1. missing oxygen atom with 2 added hydrogen atoms near the GaN(0001)/Al₂O₃ interface, 0.8 Å into amorphous Al₂O₃ from interface 1 (Ga face, (0001), of GaN): HSE06 (remark: one site in one model; a lower structure may be missing; the passivant doesn't stay bonded at the defect; a nearby site is lower; a lower state of another sort isn't counted; includes a wider rearrangement of the stack; not checked against measurements) binding energy (positive if bound) relative to 2 separate atoms of interstitial H 5.1 Å into the amorphous Al2O3 (Fermi level at the VBM of GaN) -3.45 eV